Simulation summary

At the r²SCAN+D3(BJ)-ATM level, In2Ti2O7 (No. 12) shows a mean electronic relative permittivity of 4.177 and a long-wavelength refractive index (mean over directions) of 2.044.
According to DFT-PBEsol, Na3Li2InO4 (No. 5) has a mean electronic relative permittivity of 3.501 and a long-wavelength refractive index (mean over directions) of 1.871.
At the DFT-PBEsol level, MgSiSe3 (R-3) (remark: doubtful) shows a mean electronic relative permittivity of 10.27 and a long-wavelength refractive index (mean over directions) of 3.205.
According to SOGGA, Tl2ZrCl4I2 (No. 12) has a mean electronic relative permittivity of 4.566 and a long-wavelength refractive index (mean over directions) of 2.137.
According to DFT-PBEsol, MgIn2Se4 (No. 82) (remark: doubtful) has a mean electronic relative permittivity of 7.063 and a long-wavelength refractive index (mean over directions) of 2.658.
At the DFT (LDA) level, Cd2Zn2SSe3 (No. 156) (remark: doubtful) shows a mean electronic relative permittivity of 7.356 and a long-wavelength refractive index (mean over directions) of 2.712.
According to DFT-PBEsol, La2NSeF (C2/m) has a mean electronic relative permittivity of 6.278 and a long-wavelength refractive index (mean over directions) of 2.506.
At the AM05 level, Hf2ZrTiO8 (No. 35) shows a mean electronic relative permittivity of 5.522 and a long-wavelength refractive index (mean over directions) of 2.350.
According to AM05+U, ZnAl2O4 spinel (Fd-3m) (-3% biaxial strain in the (110) plane) has a mean electronic relative permittivity of 3.307 and a long-wavelength refractive index (mean over directions) of 1.818. Experimentally, unstrained ZnAl2O4 (gahnite (spinel), Fd-3m) has a refractive index of 1.805 (at 589 nm, natural mineral).
According to AM05, NaLiSnO3 (No. 5) has a mean electronic relative permittivity of 3.090 and a long-wavelength refractive index (mean over directions) of 1.758.
According to DFT (r2SCAN), ordered Mg0.5Zn0.5Se (No. 31) has a mean electronic relative permittivity of 5.052 and a long-wavelength refractive index (mean over directions) of 2.248.
At the DFT-PBEsol level, Ag2ZnSiSe4 (No. 7) (remark: doubtful) shows a mean electronic relative permittivity of 8.432 and a long-wavelength refractive index (mean over directions) of 2.904.
According to r²SCAN+D3(BJ), Cd3Zn3S5Se (No. 156) has a mean electronic relative permittivity of 5.636 and a long-wavelength refractive index (mean over directions) of 2.374.
According to r²SCAN+D3(BJ), Li2TaNbO6 (No. 1) has a mean electronic relative permittivity of 3.803 and a long-wavelength refractive index (mean over directions) of 1.950.
At the DFT-PBEsol level, BaCa2I6 (No. 162) shows a mean electronic relative permittivity of 3.748, a long-wavelength refractive index (mean over directions) of 1.936 and a birefringence (extraordinary less ordinary index) of -0.015.
At the DFT (r2SCAN) level, Al2Si2O7 (No. 12) shows a mean electronic relative permittivity of 2.892 and a long-wavelength refractive index (mean over directions) of 1.700. In the lab, Al2Si2O7 (high-pressure phase) shows a refractive index of 1.757 (at 589 nm, mean index, synthesised above about 100 kbar, possible OH content).
At the DFT-PBEsol level, Li2SrCaSb2 (No. 164) (remark: doubtful) shows a mean electronic relative permittivity of 10.93 and a long-wavelength refractive index (mean over directions) of 3.305.
According to r²SCAN+D3(BJ)-ATM, Ca2AlBiO6 (No. 146) has a mean electronic relative permittivity of 3.980, a long-wavelength refractive index (mean over directions) of 1.995 and a birefringence (extraordinary less ordinary index) of -0.152.
At the DFT (r2SCAN) level, orthorhombic BaSi2 (+1.5% axial strain in the [001] direction) (remark: doubtful) shows a mean electronic relative permittivity of 10.17 and a long-wavelength refractive index (mean over directions) of 3.188.
According to AK13, SrAgSCl (No. 129) (+2.4% axial strain in the [001] direction) has a mean electronic relative permittivity of 4.361 and a long-wavelength refractive index (mean over directions) of 2.088.
According to DFT (r2SCAN), Rb2ScInBr6 (No. 148) has a mean electronic relative permittivity of 3.547 and a long-wavelength refractive index (mean over directions) of 1.883.
According to DFT (r2SCAN), Sr3Ca2ZnN3Cl3 (No. 8) has a mean electronic relative permittivity of 4.446 and a long-wavelength refractive index (mean over directions) of 2.108.
According to DFT-PBEsol, Ca3SbIBr2 (No. 123) (remark: doubtful) has a mean electronic relative permittivity of 5.668 and a long-wavelength refractive index (mean over directions) of 2.381.
According to AK13, RbAsTe2 (No. 160) has a mean electronic relative permittivity of 11.91 and a long-wavelength refractive index (mean over directions) of 3.451.